Computed values

* Ag2AlGaO4 (C2/m): r2SCAN0 calculated band gap 3.52 eV
* ScAgHfSe4 (Imma): HSE06 hybrid DFT calculated band gap 1.12 eV
* CrCu4 (I4/m): PBEsol+DMFT calculated band gap 0.00 eV
* LaLuCu2O5 (Cm), +3.6% uniaxial strain along [010], other dimensions held: r2SCAN meta-GGA calculated band gap 0.00 eV